Relaxed structures from a DFT study of As on P's site at the In core of the 30° Shockley partial in InP (F-43m)

They can include metastable forms and reference structures, such as a clean host or a free molecule. Learned potentials proposed many of the starting structures, and made any amorphous part.

The defect in the dipole's cell (AsIn288P287, charge +2), relaxed in r2SCAN:
576
Lattice="22.3452 -20.4671 0.9988 21.172 20.4671 -0.9253 0 0 16.707" pbc="T T T"
P 13.005 9.786 -0.403
In 27.541 7.234 -0.252
P 27.512 9.784 -0.255
In 15.434 10.625 -0.276
In 29.908 10.645 -0.338
P 15.465 13.192 -0.255
In 17.965 3.839 -0.151
P 17.892 6.391 -0.225
P 25.141 6.38 -0.188
In 20.309 7.23 -0.189
P 20.282 9.785 -0.208
In 22.694 10.632 -0.203
P 22.698 13.188 -0.168
In 17.892 14.038 -0.177
In 25.103 14.039 -0.201
P 22.808 2.97 -0.099
In 25.206 3.829 -0.126
P 17.964 16.601 -0.085
P 25.129 16.593 -0.12
In 20.391 17.469 -0.064
In 15.858 0.444 0.038
In 22.945 0.419 0.042
P 13.521 -0.479 0.141
In 20.701 -2.979 0.176
In 13.547 -3.032 0.292
In 27.974 -2.975 0.292
P 30.532 -7.251 0.409
P 32.985 -3.755 0.387
In 11.176 -6.562 0.481
In 32.948 -6.352 0.489
P 11.225 -4.049 0.492
P 8.738 -7.283 0.62
In 6.346 -3.005 0.735
In 35.431 -3.02 0.814
P 6.391 -0.442 0.869
In 4.058 0.469 0.988
P 42.949 -0.438 1.098
P 35.724 -0.452 1.178
In 40.561 0.434 1.163
P 4.406 3.003 1.24
In 6.86 3.83 1.303
P 6.921 6.386 1.422
In 35.993 3.939 1.468
P 35.979 6.469 1.539
P 9.973 -0.637 1.629
In 33.557 0.678 1.579
In 9.361 7.192 1.622
P 11.892 2.92 1.718
P 33.571 3.159 1.693
In 31.145 7.292 1.714
P 31.134 9.832 1.736
In 11.795 10.655 1.669
In 14.301 3.825 1.847
P 14.244 6.382 1.766
P 28.759 6.406 1.837
P 16.652 9.788 1.824
In 26.306 10.634 1.84
In 28.793 3.859 1.88
P 21.521 6.381 1.908
In 16.667 7.228 1.854
In 23.928 7.231 1.897
P 23.901 9.785 1.883
In 19.073 10.631 1.879
P 19.093 13.191 1.913
P 26.304 13.187 1.873
In 21.508 14.044 1.93
P 19.181 2.978 1.958
P 26.415 2.981 1.973
In 21.589 3.827 1.976
P 21.567 16.602 2.019
In 23.98 17.469 1.994
P 24.188 -0.437 2.131
P 31.392 -0.431 2.098
In 12.243 0.41 2.143
In 19.345 0.43 2.14
In 26.578 0.434 2.111
In 21.949 -16.612 2.24
P 16.947 -0.424 2.188
P 19.534 -17.476 2.283
P 22.009 -14.055 2.329
In 24.427 -13.206 2.338
In 21.997 -6.387 2.342
P 21.925 -3.832 2.271
In 17.101 -2.977 2.3
In 24.333 -2.99 2.286
In 17.221 -13.17 2.383
P 17.206 -10.624 2.42
P 24.448 -10.646 2.372
In 19.617 -9.782 2.372
In 26.87 -9.806 2.419
P 19.585 -7.229 2.357
P 26.862 -7.241 2.392
In 14.753 -6.398 2.445
P 14.708 -3.844 2.407
P 29.252 -3.829 2.386
In 31.682 -2.991 2.428
In 29.284 -6.401 2.469
In 9.961 -3.1 2.474
P 31.729 -10.698 2.571
In 12.375 -9.808 2.561
P 12.357 -7.263 2.606
P 34.162 -7.23 2.608
In 7.531 -6.432 2.714
In 36.597 -6.418 2.824
P 7.558 -3.883 2.773
In 7.823 0.429 2.799
P 36.655 -3.845 2.912
In 39.102 -3.01 3.003
P 2.971 -0.439 3.096
P 39.3 -0.445 3.22
In 0.587 0.439 3.152
In 36.945 0.484 3.295
P 8.135 2.928 3.375
P 37.108 3.024 3.551
In 10.594 3.719 3.747
P 10.585 6.303 3.732
In 34.782 7.279 3.653
In 32.324 3.951 3.801
P 32.362 6.476 3.794
In 13.001 7.206 3.838
P 13.006 9.782 3.778
In 29.921 10.667 3.83
In 27.541 7.251 3.926
P 27.522 9.801 3.92
In 15.43 10.631 3.902
P 15.456 13.2 3.924
P 15.525 2.971 3.973
P 29.989 3.007 3.985
In 17.95 3.819 4.031
P 17.886 6.377 3.954
P 25.144 6.39 3.986
In 20.304 7.225 3.991
P 20.285 9.783 3.969
In 22.698 10.636 3.975
P 22.715 13.195 4.008
In 17.883 14.039 4
In 25.124 14.054 3.975
P 22.809 2.974 4.072
In 25.201 3.839 4.051
P 17.944 16.602 4.092
P 25.191 16.615 4.054
In 20.37 17.464 4.113
P 20.581 -0.435 4.214
P 27.781 -0.449 4.221
In 15.659 0.427 4.239
In 22.97 0.424 4.201
In 30.137 0.472 4.161
P 23.132 -17.472 4.327
In 25.556 -16.611 4.335
In 18.357 -16.599 4.381
P 25.628 -14.055 4.431
In 20.809 -13.194 4.423
P 23.211 -7.236 4.438
In 18.377 -6.39 4.448
P 18.314 -3.838 4.382
P 25.571 -3.839 4.388
In 20.714 -2.986 4.353
In 27.99 -3.003 4.443
P 13.221 -0.434 4.368
P 18.394 -14.045 4.464
In 28.054 -13.214 4.501
P 28.088 -10.651 4.52
P 20.816 -10.638 4.459
In 16.003 -9.792 4.52
In 23.233 -9.794 4.456
P 15.974 -7.244 4.516
In 25.63 -6.399 4.468
In 13.474 -2.984 4.473
P 13.6 -10.652 4.615
In 30.515 -9.814 4.636
P 30.525 -7.236 4.579
P 32.972 -3.766 4.577
In 11.113 -6.353 4.668
In 32.947 -6.362 4.675
P 11.056 -3.764 4.685
P 8.732 -7.252 4.794
In 6.435 -2.998 4.903
In 35.421 -3.007 4.998
P 6.735 -0.439 4.993
In 4.292 0.428 5.13
P 42.863 -0.441 5.272
In 40.48 0.439 5.338
P 35.694 -0.437 5.362
P 4.445 2.982 5.406
In 6.885 3.814 5.46
P 6.932 6.377 5.584
In 35.984 3.934 5.675
P 35.975 6.466 5.737
In 9.364 7.197 5.789
In 11.795 10.658 5.847
In 33.534 0.68 5.887
P 11.843 2.885 5.926
P 33.558 3.164 5.89
P 14.231 6.359 5.949
In 31.136 7.299 5.892
P 31.13 9.837 5.904
In 14.274 3.794 6.036
P 28.751 6.409 6.01
In 16.656 7.216 6.029
P 16.649 9.779 5.996
In 26.305 10.628 6.018
P 19.188 2.977 6.133
P 26.401 2.973 6.144
In 28.774 3.863 6.075
P 21.524 6.379 6.084
In 23.93 7.23 6.076
P 23.9 9.782 6.061
In 19.07 10.627 6.054
P 19.094 13.188 6.082
P 26.298 13.179 6.056
In 21.51 14.044 6.1
In 23.985 17.479 6.15
In 21.595 3.826 6.153
P 21.574 16.604 6.181
P 16.968 -0.434 6.285
P 24.154 -0.444 6.308
P 31.362 -0.445 6.281
In 19.36 0.428 6.276
In 26.538 0.422 6.284
In 21.932 -16.609 6.42
P 19.515 -17.475 6.462
P 22 -14.054 6.506
In 24.417 -13.199 6.516
P 24.443 -10.642 6.548
P 19.581 -7.232 6.542
In 21.993 -6.391 6.523
P 14.706 -3.854 6.533
P 21.923 -3.836 6.453
In 17.097 -2.985 6.456
In 24.333 -2.996 6.46
In 17.217 -13.173 6.569
P 17.203 -10.625 6.607
In 19.614 -9.785 6.554
In 26.866 -9.805 6.6
P 26.859 -7.242 6.569
In 14.757 -6.406 6.602
P 29.246 -3.834 6.554
In 31.674 -3.003 6.627
In 12.105 0.402 6.565
P 31.728 -10.693 6.741
In 12.374 -9.816 6.696
P 12.359 -7.272 6.694
In 29.282 -6.405 6.652
P 34.161 -7.23 6.79
In 7.526 -6.448 6.903
In 9.927 -3.1 6.915
In 36.591 -6.402 7.006
P 7.528 -3.903 6.994
P 36.637 -3.829 7.101
In 39.088 -3.004 7.184
P 2.994 -0.425 7.179
In 7.682 0.446 7.226
In 0.599 0.439 7.26
P 39.271 -0.443 7.412
In 36.9 0.466 7.54
P 8.091 2.964 7.577
P 9.932 -0.628 7.74
P 37.097 3.013 7.747
In 34.764 7.306 7.844
In 10.562 3.739 7.942
P 10.577 6.318 7.908
In 32.318 3.961 8.009
P 32.348 6.492 7.967
In 12.997 7.21 8.015
P 13.007 9.785 7.954
In 29.908 10.644 8.008
P 15.556 2.976 8.146
P 17.894 6.389 8.129
In 27.539 7.234 8.113
P 20.284 9.785 8.146
P 27.512 9.784 8.1
In 15.433 10.631 8.074
P 15.464 13.198 8.091
P 29.979 3.007 8.154
In 17.967 3.838 8.204
In 25.203 3.828 8.235
P 25.14 6.379 8.165
In 20.311 7.229 8.167
In 22.696 10.632 8.153
P 22.699 13.187 8.186
In 17.891 14.041 8.171
In 25.104 14.038 8.153
P 25.13 16.592 8.232
In 30.094 0.466 8.327
P 22.806 2.969 8.254
P 17.965 16.602 8.255
In 20.39 17.471 8.282
P 20.538 -0.429 8.399
P 27.737 -0.45 8.376
In 15.86 0.443 8.393
In 22.941 0.417 8.387
P 23.138 -17.475 8.491
In 25.563 -16.615 8.493
In 20.695 -2.981 8.525
P 13.523 -0.479 8.495
In 18.338 -16.605 8.566
P 18.392 -14.051 8.645
P 25.63 -14.058 8.596
In 20.804 -13.199 8.604
P 20.816 -10.644 8.637
In 23.231 -9.799 8.636
P 23.21 -7.242 8.615
In 18.363 -6.384 8.628
In 25.626 -6.403 8.645
P 18.291 -3.829 8.559
P 25.563 -3.845 8.562
In 13.548 -3.033 8.646
In 27.978 -2.997 8.607
In 28.061 -13.228 8.668
P 28.089 -10.662 8.694
In 15.988 -9.782 8.701
P 15.955 -7.23 8.697
P 13.574 -10.614 8.796
In 30.515 -9.818 8.811
P 30.525 -7.241 8.758
In 11.176 -6.563 8.834
P 11.226 -4.049 8.846
P 32.977 -3.764 8.76
In 32.945 -6.353 8.855
P 8.738 -7.284 8.969
In 6.347 -3.005 9.088
In 35.419 -2.933 9.19
P 6.391 -0.443 9.22
In 4.058 0.469 9.336
P 42.937 -0.435 9.43
In 40.544 0.431 9.487
P 35.59 -0.385 9.571
P 4.407 3.002 9.592
In 6.861 3.829 9.656
P 6.921 6.385 9.774
In 35.925 3.907 9.861
P 35.972 6.449 9.905
P 9.974 -0.637 9.984
P 33.52 3.135 10.049
In 9.361 7.193 9.972
In 11.795 10.659 10.024
P 11.893 2.92 10.072
P 14.244 6.382 10.121
In 31.135 7.309 10.072
P 31.13 9.846 10.086
In 14.302 3.824 10.201
P 28.759 6.395 10.193
In 16.667 7.228 10.206
P 16.653 9.788 10.172
P 23.903 9.783 10.238
In 19.073 10.632 10.231
In 26.308 10.633 10.197
P 26.304 13.186 10.227
P 19.184 2.978 10.314
P 26.419 2.978 10.326
In 21.594 3.825 10.334
In 28.809 3.842 10.276
P 21.524 6.379 10.263
In 23.932 7.228 10.256
P 19.092 13.192 10.262
In 21.507 14.046 10.282
In 23.978 17.47 10.345
P 31.26 -0.457 10.387
P 21.566 16.604 10.367
P 16.951 -0.424 10.542
P 24.164 -0.443 10.482
In 12.244 0.41 10.497
In 19.352 0.429 10.496
In 26.55 0.429 10.461
P 19.525 -17.48 10.632
In 21.938 -16.616 10.59
P 21.915 -3.838 10.619
In 24.321 -2.995 10.629
P 22.004 -14.06 10.681
In 17.206 -13.179 10.744
In 24.423 -13.211 10.691
P 24.442 -10.653 10.725
In 19.611 -9.788 10.726
P 26.851 -7.254 10.744
P 19.581 -7.234 10.711
In 21.992 -6.392 10.696
P 29.225 -3.849 10.712
In 17.102 -2.976 10.655
In 33.5 0.669 10.681
P 17.202 -10.631 10.775
In 26.864 -9.815 10.774
In 14.753 -6.396 10.799
In 29.27 -6.411 10.825
P 14.709 -3.842 10.761
In 9.961 -3.101 10.828
In 31.639 -2.967 10.773
P 31.73 -10.699 10.916
In 12.375 -9.805 10.918
P 12.357 -7.26 10.96
P 34.164 -7.228 10.966
In 7.532 -6.435 11.067
P 7.558 -3.885 11.126
In 36.598 -6.407 11.17
P 36.669 -3.842 11.247
In 7.82 0.428 11.153
In 39.115 -3.009 11.35
P 2.968 -0.438 11.441
In 0.582 0.438 11.49
P 39.359 -0.457 11.561
In 36.977 0.388 11.645
P 8.134 2.927 11.729
P 37.1 2.966 11.901
In 34.776 7.287 12.009
In 10.592 3.72 12.1
P 10.584 6.304 12.084
P 13.006 9.781 12.131
In 32.376 4.002 12.17
P 32.349 6.524 12.152
In 13 7.206 12.191
In 29.922 10.668 12.188
P 15.526 2.972 12.327
P 30.041 2.973 12.34
P 17.887 6.377 12.307
P 25.15 6.384 12.343
In 20.304 7.226 12.344
In 27.55 7.246 12.284
P 20.284 9.784 12.322
P 27.524 9.798 12.276
In 15.431 10.629 12.252
In 22.697 10.637 12.328
P 15.459 13.195 12.268
In 25.122 14.055 12.329
P 22.816 2.973 12.431
In 17.951 3.82 12.385
In 25.213 3.83 12.411
P 22.713 13.197 12.361
In 17.884 14.036 12.353
P 17.95 16.597 12.443
P 25.187 16.616 12.408
In 30.127 0.398 12.519
In 20.372 17.463 12.465
P 20.586 -0.434 12.574
P 27.737 -0.433 12.574
In 15.662 0.427 12.593
In 22.977 0.423 12.567
P 23.13 -17.474 12.675
In 18.323 -16.616 12.73
In 25.553 -16.613 12.686
P 18.317 -3.836 12.736
P 25.543 -3.85 12.733
In 20.718 -2.986 12.707
In 27.943 -2.978 12.738
P 13.223 -0.433 12.722
P 18.392 -14.058 12.816
P 25.627 -14.057 12.783
In 20.803 -13.202 12.775
P 20.812 -10.645 12.812
In 23.227 -9.8 12.809
P 23.205 -7.242 12.792
In 18.379 -6.388 12.803
In 25.624 -6.408 12.82
In 13.475 -2.982 12.828
In 28.054 -13.216 12.853
P 28.09 -10.653 12.873
In 16.005 -9.787 12.875
P 15.976 -7.24 12.87
P 30.537 -7.245 12.921
P 33.006 -3.734 12.9
P 13.604 -10.644 12.97
In 30.521 -9.819 12.982
In 11.113 -6.351 13.022
In 32.949 -6.327 13.022
P 11.057 -3.762 13.039
P 8.732 -7.251 13.149
In 6.432 -2.999 13.256
In 35.471 -2.981 13.343
P 6.729 -0.439 13.346
In 4.284 0.428 13.482
In 33.607 0.673 13.491
P 42.89 -0.445 13.624
In 40.512 0.434 13.684
P 35.846 -0.471 13.781
P 4.442 2.981 13.759
In 6.883 3.813 13.814
P 6.931 6.376 13.938
In 35.967 3.922 14.003
P 35.987 6.461 14.081
In 9.364 7.196 14.142
P 33.583 3.12 14.222
In 11.793 10.661 14.197
P 11.841 2.885 14.279
P 14.229 6.359 14.302
In 31.136 7.31 14.255
P 16.648 9.779 14.349
P 31.13 9.847 14.267
In 14.272 3.794 14.389
In 28.813 3.841 14.401
P 21.524 6.38 14.437
P 28.76 6.396 14.366
In 16.655 7.216 14.382
In 23.932 7.228 14.427
P 23.9 9.782 14.413
In 19.069 10.627 14.407
In 26.306 10.629 14.37
P 19.092 13.188 14.439
P 26.297 13.18 14.409
P 19.189 2.978 14.487
P 26.425 2.974 14.506
In 21.596 3.826 14.506
In 21.508 14.045 14.455
P 21.571 16.605 14.538
In 23.983 17.48 14.505
P 16.97 -0.433 14.64
P 31.508 -0.359 14.601
In 19.363 0.429 14.632
P 24.168 -0.44 14.68
In 26.556 0.423 14.661
P 19.518 -17.477 14.804
In 21.931 -16.612 14.768
P 21.927 -3.834 14.809
In 17.101 -2.984 14.811
In 24.337 -2.991 14.817
P 22.001 -14.056 14.858
In 17.22 -13.172 14.916
In 24.417 -13.203 14.868
P 24.44 -10.647 14.901
In 19.617 -9.783 14.907
P 26.855 -7.252 14.921
P 19.584 -7.229 14.896
In 21.996 -6.389 14.877
P 14.709 -3.852 14.887
As 29.265 -3.82 14.889
In 31.738 -2.893 14.935
In 12.103 0.402 14.917
P 17.208 -10.624 14.959
In 12.375 -9.81 15.048
In 26.862 -9.813 14.952
P 12.36 -7.267 15.048
In 29.289 -6.45 14.998
In 14.759 -6.404 14.956
P 31.728 -10.695 15.094
P 34.163 -7.225 15.134
In 7.526 -6.448 15.259
P 7.527 -3.903 15.348
In 9.925 -3.099 15.268
In 36.601 -6.423 15.356
P 36.666 -3.86 15.443
In 39.106 -3.007 15.54
P 2.995 -0.425 15.538
In 0.601 0.438 15.623
In 7.678 0.446 15.579
P 39.358 -0.454 15.784
In 37.003 0.467 15.843
P 8.089 2.964 15.931
P 9.93 -0.627 16.093
P 37.123 3.013 16.076
In 34.772 7.31 16.173
In 10.56 3.74 16.296
In 32.358 3.946 16.287
P 10.575 6.318 16.263
P 32.363 6.481 16.322
In 12.995 7.21 16.367
P 15.554 2.977 16.499
P 30.014 3.01 16.511
In 30.19 0.465 16.63
P 23.136 -17.474 16.844
In 25.563 -16.615 16.847
P 20.543 -0.428 16.757
P 27.812 -0.425 16.754
In 18.358 -16.602 16.912
P 25.631 -14.058 16.95
P 18.296 -3.826 16.915
P 25.567 -3.836 16.925
P 18.402 -14.048 16.994
In 20.812 -13.195 16.955
In 28.061 -13.228 17.022
P 28.09 -10.661 17.047
P 20.822 -10.639 16.99
In 23.236 -9.793 16.989
P 23.218 -7.236 16.969
In 18.366 -6.381 16.981
In 25.636 -6.396 16.998
P 13.578 -10.61 17.146
In 15.991 -9.779 17.05
P 15.957 -7.228 17.05
In 30.519 -9.826 17.169
